Calculated properties

Crystal & Symmetry & Case & Functional & Remark & Work function φ [eV] \\
\hline
Sr1 Te6 Zr1 & Amm2, #38 & atomically thin sheet, 1-layer slab & PBE+D3(BJ) & doubtful & 4.30 \\